Simulation summary

Task: estimate the DFT (r2SCAN) result for a neutral Ge-site vacancy (V_Ge) (site 1 of 2) in Ge2PbC3 (P3m1, trigonal) (cell size N_atoms = 24).
Answer: mean density of states in a window of roughly ±0.4 eV centred on EF 0.131 states/eV per atom

Task: estimate the r2SCAN+SOC result for C on the N site (C_N) (site 3 of 3) in ordered Ta0.2Nb0.8N (P-6m2, hexagonal) (5% C doping).
Answer: mean density of states in a window of roughly ±0.4 eV centred on EF 0.199 states/eV per atom

Task: estimate the DFT-PBEsol result for Ga on the Zn site (Ga_Zn) in Mn-Zn compound MnZn (Pm-3m, cubic) (12.5% Ga doping).
Answer: mean density of states in a window of roughly ±0.4 eV centred on EF 0.616 states/eV per atom, spin polarisation near the Fermi level -43.21 %, net spin magnetic moment per cell 21.61 Bohr magnetons and largest local spin magnetic moment μ_spin 2.668 Bohr magnetons

Task: estimate the DFT-PBE result for a neutral B interstitial in Al5BN4P2 (P3m1) (36-atom cell).
Answer: mean density of states in a window of roughly ±0.4 eV centred on EF 0.103 states/eV per atom